Computed values

Formula & Case & Theory & Remark & Eigenvalue of the ¹³⁹La hyperfine interaction tensor with the smallest absolute value [MHz] & Intermediate-magnitude principal value of the HFC tensor A(¹³⁹La) [MHz] & Principal ¹³⁹La hyperfine coupling of largest magnitude [MHz] \\
\hline
A-lanthanum sesquioxide & Hf–Hf complex (Hf_La–Hf_La), charge +1, spin 1/2, about C1 symmetry, nucleus: La with 7 O at 2.38 to 3.04 Å, 3.48 Å from the atom with the most spin, mean of 2 alike & HSE06 & this charge is never the stable one; the isotropic part lacks core polarization & 21.6 & 22.5 & 39.4 \\